Pca2_1 Hf0.5Zr0.5O2 (011) slab in vacuum (8 cation layers), polarization along c, alternating Hf and Zr planes, 3 O replaced by NH per 37 Å² cell on each surface / one-shot HSE06 on r²SCAN+rVV10 orbitals and geometries (remark: not checked against measurements; it may have no barrier to the lower form; sensitive to the arrangement of H; only metastable; the k-mesh can miss a band edge) / electron affinity χ of the negatively poled surface, referenced to the bulk conduction band minimum 0.59 eV